{"formula": "Sn4ZnPt5Pd4Sc5", "sg": "R3m, no. 160", "case": "(11-23) slab", "xc": "r2SCAN", "E_surf [J m⁻²]": 1.31}
{"formula": "Cu6Dy4S9", "sg": "P-3m1, no. 164", "xc": "a fit to the RPA's screening (on r2SCAN's bands)", "inverse range of the dielectric screening [Å⁻¹]": 1.29}
{"formula": "AlGa2ZnLi3S7", "sg": "P1, no. 1", "case": "sulfur-site phosphorus", "xc": "the study of a defect (r2SCAN+rVV10, along one configuration coordinate)", "width of the acceptor-related luminescence band at room temperature [eV]": 0.40, "defect electron-phonon coupling strength (Huang-Rhys S)": 14.5}
{"formula": "AlF4", "sg": "I41/amd", "xc": "G0W0 from r2SCAN", "theoretical Eg,dir − Eg (G0W0, no excitonic effects) [eV]": 0.02}
{"formula": "InHg2AgS4", "sg": "I-42m, no. 121", "case": "neutral silver vacancy", "xc": "r2SCAN+rVV10", "ΔM_tot per vacancy [μB]": 0.00}
{"formula": "ReBe3O3N2H", "sg": "Pm, no. 6", "xc": "r2SCAN+rVV10", "crystal density [g/cm3]": 6.28, "decomposition energy (negative if stable) [meV per atom]": 22, "cohesive energy [eV atom⁻¹]": 5.92}
{"formula": "Ca2CuO2I2", "sg": "P4/mnc", "xc": "r2SCAN+U+rVV10", "V/N [Å³ per atom]": 22.3}
{"formula": "Pd3Zn10O16", "sg": "Pmmm, no. 47", "xc": "HSE06", "ΔHf [eV atom⁻¹]": -1.08}